Computed values

Crystal	Symmetry	Case	Functional	Remark	Result
an antiparallel bilayer of GaSe-type AlSe on HfSe2 in AbC BaaB stacking	-	sites lettered from the bottom, anions in capitals, strained to a common lattice	optB86b-vdW	not checked against measurements; sensitive to the choice of valence shells	energy relative to AbC AccA stacking 13.46 meV per unit cell; vdW gap d_vdW (atomic plane to atomic plane) 3.227 Å
vitreous Hf2Si2O5N2	-	reaction Si-O + H2 → Si-H + H-O of one molecule with one Si-O bond, lowest found in a search over such bonds	rev-vdW-DF2 on r2SCAN+rVV10 geometries	the same calculation in r2SCAN+rVV10 missed its lab check on reaction energies; a learned potential made the glass; the search is unsure in glasses with a metal	product-state energy with the free molecule plus empty glass as the zero of energy (negative = more stable) 0.02 eV
silicon-rich amorphous SiN:H containing 13 at.% hydrogen (modeled as Si52N56H16)	-	one NH3 molecule, at one cell's bottleneck, centred 1.57 Å from the nearest atom of the undisturbed glass, closest contact H to H 1.31 Å	rev-vdW-DF2 on r2SCAN+rVV10 geometries	not checked against measurements; the glass is a bond-switching model; bonds of the glass change; for the intact gas, which may also react with the glass; the gas only turns or shifts at the saddle; a lower path may be missing	bottleneck energy of the easiest permeation path through the glass, relative to the permeant in vacuum 3.37 eV; percolation barrier for diffusion through the glass, measured from the deepest site 4.24 eV
hydroxylated m-ZrO2(-111) (2.3 terminal OH, 2.3 bridging OH, 2.3 H2O per nm²)	-	etch step HCl(g) → Cl (on 1 Zr) + H (on 1 O) (HCl splitting its H-Cl bond, starting over Zr and O), 1.33 nm² cell	r2SCAN+rVV10	not checked against measurements; no saddle was found	Ea from the start of the path 0.00 eV
adsorbed niobium cluster of 6 atoms on clean GaAs(110)	-	lowest heaped or upright form	r2SCAN+rVV10	an atom lies within the surface	d_min(Nb-Nb) in the cluster 2.50 Å; d_min to surface As 2.56 Å; Q_Bader of the cluster 3.79 e; net spin magnetization of the cluster by Hirshfeld partitioning 0.2 μ_B; cluster adhesion energy referenced to the unrelaxed gas-phase cluster in its supported shape (positive means bound) 13.14 eV
dicobalt silicide (Co2Si)	Pnma, no. 62	chemical (antisite) disorder, long-range order parameter 0.51, where 1 is ordered and 0 random, begun with parallel moments	r2SCAN on PBEsol geometries	any ferromagnetism of this host is weak, and may not be real; a cell changed shape, which a film might not allow; this functional tends to overestimate metals' moments	N(EF) 0.68 states/(eV atom); excess energy per atom over the defect-free crystal 0.185 eV per atom
amorphous SiO2 with 4.1 × 10¹⁴ F atoms/cm²	-	etch step (*O)SiF3 + COF2(g) → *OCOF + SiF4(g) (COF2 breaking the last Si-O back bond; once the site has reacted with 2 HF), at the Si that starts bonded to F at 1.56, F at 1.57, F at 1.57 and O at 1.60 Å, whose 1.60 Å bond breaks, 1.45 nm² cell	HSE06-D3(BJ)//r2SCAN+rVV10 with a ωB97M-V cluster correction	r2SCAN+rVV10 missed its lab check on barriers; one patch of a glass that a learned potential made; one site of one small amorphous model; the surface is metastable, as it has a lower form	energy barrier from the adsorbed reactants to the transition state 2.54 eV; E(TS) − E(separated reactants) 2.22 eV; activation energy of the reverse reaction starting from the adsorbed products 2.39 eV
the gas-phase dissociation MgCl(NiPr2)⁺ → Mg(NiPr2) + Cl⁺	-	-	ωB97M-V//ωB97X-D3(BJ)	not checked against measurements	dissociation energy at 0 K 10.72 eV
the aqueous oxidation of the Si-Si bond of SiH(SiH3)2-SiH3 (a cluster model of silicon) by HO2⁻	-	4 further explicit waters, etchant at 1 mol/L, multistep oxidation	PBE0-D3(BJ)/SMD//B3LYP-D4	this method missed its lab check; the change with temperature is unreliable	decadic logarithm of the Eyring–Polanyi rate per bond in s⁻¹ at 80 °C with etchant at 1 mol dm⁻³ 4.7
wurtzite gallium mononitride	P63mc, no. 186	B–Cd complex (B_Ga–Cd_Ga), charge 0, spin 1/2, about C1 symmetry	DD-PBE0 on HSE06 geometries	-	total spin population on the B atoms -0.01 electrons; total spin population on the Cd atoms 0.04 electrons; total spin population on the Ga atoms -0.01 electrons; total spin population on the N atoms 0.98 electrons
CuCl(110)	-	reaction Cu(CH3CN)* + Cl* → Cu vacancy + CuCl(CH3CN)(g) at a top Cu atom (originally bonded to 3 Cl), 1.60 nm² cell	r2SCAN+rVV10	not checked against measurements; the whole slab distorted, so it may not be the real surface	energy cost of releasing the etch product from the surface into the gas phase 1.83 eV
exchange reaction MoO2Cl2(g) + BBr3(g) → MoO2BrCl(g) + BBr2Cl(g)	-	-	PW6B95-D3(BJ)//ωB97X-D3(BJ)	not checked against measurements	enthalpy of reaction at 298 K -16.7 kJ mol⁻¹
interstitial H atom near the interface of Al2SiO5 with GaN(0001)	-	2.3 Å into the amorphous Al2SiO5 from interface 2, the N face, (000-1), of GaN against Al2SiO5, bonded to 2 O at charge +1, bonded to 1 Al at charge -1	hybrid DFT (HSE06)	one site in one model; a metastable level; the H stays a proton, with its electrons on the stack's own atoms; this method missed its lab check	Fermi level position above the GaN VBM where the stable charge state changes between 0 and -1 1.14 eV; thermodynamic transition level (0/-1), energy below the conduction band edge of GaN 2.07 eV; (0/-1) charge transition level above the VBM of amorphous Al2SiO5 2.05 eV; trap depth below the conduction band of amorphous Al2SiO5, 0/-1 transition 3.66 eV
reaction HI* → H* + I* on Rh(111) precovered with 1.9 (MeCp) per nm²	-	1.57 nm² cell	optB88-vdW//rev-vdW-DF2	the same calculation in rev-vdW-DF2 missed its lab check on clean surfaces' barriers; any barrier to entering the layer is left out; the saddle is mainly another motion than the bond's breaking	ETS relative to the gas-phase reactant -0.62 eV
4H-carborundum	P63mc, no. 186	vanadium-for-Si substitution, in its lowest form at each charge	hybrid DFT (HSE06)	not checked against measurements	shift of the defect formation energy on -1.5% hydrostatic volume change, q = -1, Fermi level pinned at the valence band maximum 137 meV; shift of the defect formation energy on +1.5% hydrostatic volume change, q = -1, Fermi level pinned at the valence band maximum -135 meV; change in defect formation energy at -2% biaxial strain in the (001) plane for charge state -1, with the Fermi level at the VBM 284 meV; change in defect formation energy at +2% biaxial strain in the (001) plane for charge state -1, with the Fermi level at the VBM -479 meV; strain-induced shift in formation energy for the lowest-energy defect orientation, uniaxial stress along [100], -1% strain, q = -1, EF = E_VBM 4 meV; strain-induced shift in formation energy for the lowest-energy defect orientation, uniaxial stress along [100], +1% strain, q = -1, EF = E_VBM -114 meV
amorphous In-Ga-Zn-O (In:Ga:Zn = 1:2:1)	-	Ga atom (bonded to 4 O; 3.88 Å from the defect) at interstitial H (charge -1; as H on metal; nearest metals In at 1.7 Å, Ga at 2.5 Å, Ga at 3.1 Å, Ga at 3.1 Å and In at 3.2 Å)	LAK on r2SCAN geometries	such values missed their lab check; a learned potential made the glass; usually not the lowest form at this charge	quadrupole interaction constant C_Q of the ⁷¹Ga nucleus 10.1 MHz
wurtzite-type Al0.67Sc0.33N with calcium substituted on 2.08% and silicon on 2.08% of the cation sites	-	stress-free, one quasi-random Al30Sc16SiCaN48 cell	HSE06 on r2SCAN+rVV10 geometries	this method missed its lab check	theoretical bandgap energy (counting any defect levels) 4.7 eV
NbAs	I41md	free-standing 0.69 nm thick (100) film, 4 atomic layers, with 2.4 O atoms/nm² adsorbed in an ordered layer on the top face, 300 K, current along [001]	PBEsol + non-self-consistent spin-orbit coupling on rescaled r2SCAN geometries	not checked against measurements; a slightly lower magnetic state may exist	ballistic electrical conductance per unit transverse length 1.40 G₀/nm; area-specific ballistic conductance G_bal/A 0.158 ×10¹⁵ S/m²; (G_bal/A)/(G_bal/A)_bulk 7.85; conductivity normalised by its bulk value at the same constant τ 6.10
the gas-phase dissociative ionization e⁻ + Co(EtCp)(OH) → Co(EtCp) + OH⁺ + 2 e⁻	-	-	r2SCAN-D4//ωB97X-D3(BJ)	not checked against measurements	thermochemical threshold Eth(0 K) 17.28 eV
rutile tin(IV) oxide	-	vanadium-for-Sn substitution, in its lowest form at each charge	hybrid DFT (HSE06)	not checked against measurements	lowest eigenvalue of the elastic dipole tensor in charge state +1, with the Fermi level at the VBM (positive for lattice expansion) -13.8 eV; middle principal elastic dipole moment at charge +1, Fermi level at VBM (sign convention: positive expands the crystal) -13.6 eV; highest principal component of the elastic dipole tensor, P_max (charge state +1, Fermi level at the valence band maximum, positive for expansion of the host) -5.2 eV
clean Ru(0001)	-	band of the symmetric Ru-C stretch of CH2 bonded to C and three Ru (mixed with the skeletal bend at Ru bonded to C and 9 Ru; one mode per cell) at the reacting site before the step ZnEt* → Zn* + Et* (earlier: ZnEt2 dissociates at its bond to Et), 1.0 nm² cell	DFT (PBEsol)	not checked against measurements	IR intensity per cell with the field normal to the surface 0.1 km/mol
ordered Hf0.5Zr0.5O2	Pc, no. 7	Al–La complex (Al_Zr–La_Zr), polar orthorhombic phase, Hf and Zr in alternate (001) planes, charge -1, spin 1/2, about C1 symmetry, nucleus: O with 2 Zr at 2.06 to 2.15 Å and 1 Hf at 2.13 Å, 2.65 Å from the atom with the most spin	hybrid DFT (HSE06)	this charge is never the stable one	oxygen-17 hyperfine interaction tensor eigenvalue closest to zero -0.26 MHz; oxygen-17 hyperfine interaction tensor eigenvalue with the middle absolute value -0.41 MHz; largest-magnitude principal value of the ¹⁷O hyperfine tensor -16.4 MHz; core-polarization contribution to the ¹⁷O isotropic hyperfine coupling constant 4.41 MHz
fourth transition structure for aqueous-phase cleavage of Si-N in Si(NHSiH3)F2-NHSiH3 by H2F3⁻ ion, as a cluster model of silicon nitride	-	3 further explicit waters, etchant at 1 mol/L, associative path; at this point: 2 H transfers	B3LYP-D4/C-PCM	-	silicon–nitrogen separation along the bond to the leaving group 1.854 Å; absolute value of the imaginary frequency 658 cm⁻¹
HCO adsorbed on Ir(211) precovered with 1.6 (MeCp) per nm²	-	1.82 nm² cell	r2SCAN+rVV10//rev-vdW-DF2	the same calculation in rev-vdW-DF2 missed its lab check on clean surfaces	formation energy referenced to gas-phase CH4, H2O and H2 0.71 eV
HO2⁻ cleavage of the Si–N bond in Si(NHSiH3)(NH2)2–NH2 (Si3N4 cluster model) in aqueous solution, without O–O bond scission	-	3 further explicit waters, etchant at 1 mol/L, associative path	ωB97M-V/C-PCM//B3LYP-D4	this method missed its lab check	ΔG(separated reactants → reactant complex) at 25 °C 27.8 kJ mol⁻¹; G_rel of the 1st TS (forming Si–O bond, 25 °C, zero at separated reactants) 42.0 kJ mol⁻¹; G_rel of the 1st intermediate (adduct, T = 25 °C, referenced to separated reactants) 37.1 kJ mol⁻¹; relative Gibbs energy of TS2 (hydrogen transfer, 25 °C, separated reactants as zero) 44.7 kJ mol⁻¹; Gibbs energy ΔG of the 2nd intermediate (addition complex) relative to the infinitely separated reactants at 25 °C 21.4 kJ mol⁻¹; relative Gibbs energy of TS3 (Si-N scission, 25 °C, separated reactants = 0) 18.9 kJ mol⁻¹
corundum-type gallium sesquioxide	-	Ag interstitial (Ag_i)	DFT (r2SCAN)	the guest may have taken a host atom's site	Ag–O nearest-neighbour bond length for charge +5 1.96 Å
Al	Fm-3m	Mn-Mn pair (Mn on Al's site), 108-site supercell	RPBE on rescaled r2SCAN geometries	not checked against measurements; may not be converged with the k-mesh; only an order of magnitude, with no vibrational entropy	log10 of the equilibrium association constant K = [XY]/([X][Y]) in dilute solution at 100 °C (pair and free-solute concentrations per host atom) 1.9; log10 of the equilibrium association constant K = [XY]/([X][Y]) in dilute solution at 400 °C (pair and free-solute concentrations per host atom) 1.6
Si vacancy near the SiO2/Si0.75Ge0.25(110) interface (Si0.75Ge0.25 strained to Si)	-	0.8 Å into the Si0.75Ge0.25 from interface 2, at a site bonded to 1 O + 3 Si	hybrid DFT (HSE06)	one site in one model	total spin magnetization in charge state -1 1 μ_B; shortest O-Si internuclear distance across the vacancy with the defect in charge state -1 1.63 Å; largest atomic Hirshfeld spin population, on Si, charge state -1 0.32 μ_B
InF3(01-12)	-	reaction In(acnac)* + F* + Hacnac(g) → In(acnac)2* + HF(g) (acnac = 4-iminopent-2-en-2-olate) at a top In atom (originally bonded to 6 F), 1.17 nm² cell	ωB97M-V//r2SCAN+rVV10	not checked against measurements; a state may be metastable; crowded by its periodic images	reaction energy of ligand uptake -0.16 eV
the gas-phase ligand exchange Ni(acac)2 + AlH(CH3)2 → NiH(acac) + Al(acac)(CH3)2	-	acac: acetylacetonate	ωB97M-V//ωB97X-D3(BJ)	not checked against measurements; a ground state's spin is unsure	enthalpy of reaction at 298 K -89.5 kJ mol⁻¹; ΔG_rxn (100 °C, 1 bar) -88.8 kJ mol⁻¹; ΔG_rxn (200 °C, 1 bar) -89.6 kJ mol⁻¹; ΔG_rxn (300 °C, 1 bar) -90.6 kJ mol⁻¹; ΔG_rxn (400 °C, 1 bar) -91.7 kJ mol⁻¹
gaseous Ru(C6H6)2	-	name: bis(benzene)ruthenium	G0W0@ωB97X-D3(BJ)//ωB97X-D3(BJ)	not checked against measurements	binding energy of occupied level 19 counted down from the HOMO, degenerate levels counted once 17.9 eV; binding energy of occupied level 20 counted down from the HOMO, degenerate levels counted once 18.4 eV; binding energy of occupied level 21 counted down from the HOMO, degenerate levels counted once 18.9 eV; binding energy of occupied level 22 counted down from the HOMO, degenerate levels counted once 20.0 eV; binding energy of occupied level 23 counted down from the HOMO, degenerate levels counted once 22.2 eV; binding energy of occupied level 24 counted down from the HOMO, degenerate levels counted once 23.0 eV
formation of SiH2I* and H* from adsorbed SiH3I on (010)-oriented ScSi with Sc/Si surface termination (Miller indices for c < a < b)	-	-	r2SCAN+rVV10//rev-vdW-DF2	the same calculation in rev-vdW-DF2 missed its lab check; the path may rise further; the barrier may be far too high, as the path may not begin at the reactant's lowest pose; it probably has a faster way to split; only an estimate, as no saddle converged	ETS relative to the gas-phase reactant -0.68 eV